rhombohedral Ac1 Na1 S2 (0001) surface (R-3m, No. 166), another cut / r²SCAN+rVV10 (remark: may be polar) / E_surf 1.2 J m-2
trigonal O2 S1 Sc2 (0001) surface (P-3m1, No. 164) / DFT (r2SCAN) / E_surf 1.0 J m-2